First-principles data

Within r²SCAN-D4//ωB97X-D3(BJ), an intermediate of the gas-phase reaction RuCp2 + Si(OCH3)(OSiH3)3 → Ru(CH3O)Cp + Si(OSiH3)3(cyclo[CHCHCHCHCH]) (singlet, with both the old and the new bonds; second reactant: a molecular model of a methoxy group; surface modeled: silica) (remark: not checked against measurements) is found to have a H(298 K) − ΣH(free reactants, 298 K) of 193.5 kJ mol⁻¹. The reaction O-H* + O-SiMe(OMe)2* → (O)2SiMe(OMe)* + MeOH (later ligand exchange; following O-H* + SiMe(OMe)3 → O-SiMe(OMe)2* + MeOH; the grafted Si is bonded to one O of the surface) on amorphous SiO$_{2}$ with a surface OH density of 4.1 nm⁻² (1.45 nm² surface cell) was studied in r²SCAN+rVV10 (remark: not checked against measurements; one patch of a glass that a learned potential made), where its ΔE$_{rxn}$ (to separated products) equals 0.68 eV, its reaction energy with the products still adsorbed equals 0.32 eV and its ΔE for desorption of the volatile product equals 0.36 eV. Within PBEsol on HSE06 geometries, a pair made of nitrogen in an interstitial position and a zirconium atom occupying a hafnium lattice site (N$_\text{i}$–Zr$_\text{Hf}$) in monoclinic HfO$_{2}$ (charge 0, spin 1/2, about C1 symmetry, nucleus: Zr with 7 O at 2.05 to 2.32 Å and 1 N at 2.73 Å, part of the defect, 2.73 Å from the atom with the most spin) (remark: this charge is never the stable one) is found to have a ⁹¹Zr nuclear quadrupole coupling constant (NQCC) of -40.4 MHz and a spin density integrated over the atom's Voronoi cell of 0.010 electrons. Within r²SCAN+rVV10//rev-vdW-DF2, the dissociation of adsorbed Rh(CH$_{2}$CHCH$_{2}$)(CO)$_{2}$ to adsorbed Rh(CO)$_{2}$ and CH$_{2}$CHCH$_{2}$ on the Rh(211) surface with NH preadsorbed at a coverage of 7.5 nm⁻² (1.07 nm² surface supercell) (remark: the same calculation in rev-vdW-DF2 missed its lab check on clean surfaces' barriers; the layer rearranges into a higher form than its reference, and a lower one may exist; the slab's lower magnetic state isn't used; the clean surface's value is doubtful) is found to have a difference in gas-referenced transition-state energy between the covered and clean surfaces (covered − clean) of 2.57 eV. An O atom (bonded to 3 In; 2.87 Å from the defect) at an O vacancy holding one H (charge +1; as H on metal; the missing O was bonded to 2 In and 2 Zn; nearest metals In at 1.9 Å, Zn at 2.0 Å, Zn at 2.4 Å, In at 2.6 Å and Ga at 3.5 Å) in amorphous In-Ga-Zn oxide (In:Ga:Zn = 5:1:3) was studied in r2SCAN (remark: such values missed their lab check; a learned potential made the glass), where its nuclear quadrupole coupling constant C_Q of ¹⁷O equals 5.03 MHz and its asymmetry η$_{Q}$ of the quadrupole coupling tensor equals 0.21. A barium atom occupying an antimony lattice site (BaSb) in stibnite Sb$_{2}$S$_{3}$ (Wyckoff 4c, CN = 6 (S), d$_{avg}$ = 2.84 Å, μ$_{i}$ = μ$_{i}$(elemental phase)) was studied in r²SCAN+rVV10 with HSE06 band edges (remark: not checked against measurements), where its formation energy ΔE$_{f}$ with the Fermi level at the center of the bandgap equals -4.16 eV and its favored charge state for the Fermi level at the gap center equals -1 e. N on O's site near the interface of amorphous HfO2 on amorphous InGa3Zn2O8 (0.1 Å into the amorphous InGa3Zn2O8 from interface 1, at a site bonded to 2 Hf + 1 In) was studied in TASK (remark: one site in one model; includes a wider rearrangement of the stack; not converged with the cell's size; its depth differs with its charge; the same calculation in HSE06 missed its lab check), where its effective electron correlation energy, U_eff, of the defect in charge state +2 equals 0.35 eV, its effective electron correlation energy, U_eff, of the defect in charge state +1 equals -0.12 eV and its effective electron correlation energy, U_eff, of the defect in charge state 0 equals -1.20 eV. Within binary-encounter-Bethe (BEB) theory on G0W0 levels//ωB97X-D3(BJ), gaseous Fe(CO)3(OH2) (name: aquatricarbonyliron) (remark: not checked against measurements) is found to have a maximum total electron ionization cross section σ$_{max}$ of 16.8 Å² and an electron energy at the peak of the ionisation cross section of 96 eV. gaseous Mo(NtBu)Me (name: (tert-butylimido)(methyl)molybdenum) was studied in G0W0@ωB97X-D3(BJ)//ωB97X-D3(BJ) (remark: not checked against measurements), where its BE of occupied level 13 (levels counted from the highest, degeneracies grouped) equals 13.3 eV, its BE of occupied level 14 (levels counted from the highest, degeneracies grouped) equals 13.9 eV, its BE of occupied level 15 (levels counted from the highest, degeneracies grouped) equals 15.2 eV, its BE of occupied level 16 (levels counted from the highest, degeneracies grouped) equals 15.4 eV, its BE of occupied level 17 (levels counted from the highest, degeneracies grouped) equals 17.6 eV and its BE of occupied level 18 (levels counted from the highest, degeneracies grouped) equals 21.0 eV. Randomly placed P atoms on Al sites in NiAl (space group Pm-3m) (2.8 per 100 lattice sites, or 6% of the Al sites, atoms at rest, averaged over directions) was studied in LDA + Kubo-Greenwood on PBEsol geometries, where its ρ$_{0}$ equals 7.3 μΩ cm and its residual electrical resistivity normalized by defect concentration equals 2.6 μΩ cm per % of sites. Within r2SCAN, interstitial O at the Σ5 (210)[001] symmetric tilt grain boundary in fcc Cu (one O atom per 0.14 nm² of boundary, pulled along its normal at 0 K with the lateral lattice held, 30-site bicrystal 3.6 Å across at its narrowest with boundaries 12 Å apart, strain counted from the clean bicrystal's length) (remark: not fully relaxed) is found to have a maximum void radius (center to nearest nucleus) at 33% strain of 2.9 Å and a greatest lateral slip between neighboring atoms at 33% applied strain of 2.2 Å. Within r²SCAN on HSE06 geometries, a pair made of a missing phosphorus atom and a carbon atom occupying a phosphorus lattice site (VP–CP) in ZB InP (charge +1, spin 1/2, about Cs symmetry, nucleus: In with 4 P at 2.55 to 2.58 Å, 4.1 Å from the atom with the most spin) (remark: this charge is never the stable one; the isotropic part lacks core polarization; in a test radical the isotropic part was over 25% off the all-electron value) is found to have an isotropic part of the ¹¹⁵In hyperfine interaction of 39.6 MHz and a b(¹¹⁵In) (A∥ = a + 2b) of 4.16 MHz.